First-principles data

HSE06 gives AlSiCN in No. 156 (remark: doubtful: it includes the strain energy of another functional's geometry) an E_form of -0.90 eV atom⁻¹.

r2SCAN predicts that BaP2O6 in No. 162 has an εs of 10.0.

revTPSS predicts that ScAcTeO6 in No. 149 (+2% uniaxial strain along [0001], other dimensions held) has an E(ε) − E(0) of 2.189 meV atom⁻¹ and a σ_uniaxial (tensile > 0) of 2.896 GPa.

AM05 gives SnSc3O in No. 221 a volume per atom of 17.1 Å3/atom.

rVV10 gives Bi4S3OCl4 in P3m1 (remark: without LO-TO splitting) a top zone-centre optical mode of 327 cm^-1.

r2SCAN gives Ta2P3 in No. 187 (on the lattice of Mo2P3) a mean distance to the closest neighbouring atom of 2.292 Å and a mean bond length between the Ta site and its 6 nearest neighbours of 2.451 Å.

PBEsol predicts that Y3Mg2CaTe3Se3 in No. 8 has a DOS within ~0.4 eV of EF of 0.439 states/eV per atom, a G_VRH of 32.72 GPa, a Young's modulus (Voigt–Reuss–Hill average) of 82.90 GPa, a frequency of the highest optical mode at Γ in the computed cell of 215.1 cm^-1, an energy relative to the composition-weighted average of CaYTeSe and MgYTeSe in their R3m forms of 8.322 meV atom⁻¹ and a ν_VRH of 0.267.

vdW-DF-cx predicts that RhNb in No. 123 has a DOS within ~0.2 eV of EF of 0.823 states/eV per atom and a ⟨vF⟩ of 6.090 10⁵ m/s.

Stillinger-Weber (force field) predicts that Cd4S2SeTe in I-4 (remark: without LO-TO splitting) has a top zone-centre optical mode of 361 cm^-1.

PBEsol predicts that RhMoZrHf in No. 99 has an E_form of -0.48 eV atom⁻¹.

HSE06 gives MoNbCN in No. 160 a volume per atom of 10.6 Å3/atom.

r2SCAN gives InNaSe2 in No. 164 (-1% biaxial strain in the (0001) plane) an E(ε) − E(0) of 1.806 meV atom⁻¹ and a ⟨σ∥⟩ (tension positive) of -1.214 GPa.